DFT results

When Cr2 Gd4 Mg1 Mn1 O12 [#2] is calculated with PBEsol, the atomic volume is 10.9 Å³/atom.

When Ge3 Ni1 [#166] is calculated with r²SCAN, the atomic volume is 18.1 Å³/atom.

When Hf3P4 [R-3m] is calculated with r²SCAN+rVV10, the atomic volume is 19.2 Å³/atom.

When B2 Fe2 Os1 Y1 [#181] is calculated with r²SCAN, the atomic volume is 12.3 Å³/atom.